Calculated properties

compound & symmetry & system & functional & remark & result \\
\hline
PtSn$_{4}$ & Ccce, #68 & - & r²SCAN & - & longest distance from Pt to its first shell of neighbours 2.816 Å \\
Co2TiAg & Pmm2 & - & GGA-PBEsol & doubtful & mean distance to the nearest neighbour 2.505 Å; lattice constant b 3.985 Å \\
Pd2CoNiGe2 & P-6m2 & on the lattice of Pd2PtNiGe2 & DFT-LDA & - & density of states within about 0.2 eV of the Fermi level 0.665 states/eV per atom \\
TaNb$_{2}$N$_{3}$ & P2$_{1}$/m, #11 & - & PET-OMat-S (machine-learned potential) & - & volume 11.0 Å³ per atom \\